DFT results

compound	case	method	remark	reflected Ar kinetic energy [eV]	energy ratio E1/E0 of the scattered Ar projectile [%]
chlorinated monoclinic HfO2(-111), with 2.3 terminal Cl and 6.9 bridging Cl per nm²	one impact of a neutral 15 eV Ar atom, incident along the normal, aimed at a point 0.1 Å from the highest Hf atom, on a line that passes 0.10 Å from Hf at the top and 1.27 Å from O 1.5 Å below the top, slab at 0 K	PBEsol molecular dynamics	not checked against measurements; one trajectory, not a mean	5.39	36.0